Simulation summary

Task: estimate the DFT (PBEsol) result for AuGa2 (Fm-3m) (remark: doubtful: it includes the strain energy of another functional's geometry).
Answer: E_form -0.2 eV/atom

Task: estimate the HSE06 hybrid DFT result for the (010) surface of ZrTiO4 (Pc) (14.9 Å film).
Answer: ionization potential (IP) 8.2 eV

Q: What does DFT (PBEsol) give for the AlAsGaN (11-20) surface (#156) (3.6-Å-thick slab)?
A: The computed band-gap energy is 2.2 eV.

Q: What does DFT (PBEsol) give for the (001) surface of La2CdSnO6 (P21/c) (6.0 Å film)?
A: The ionization potential (IP) is 5.5 eV.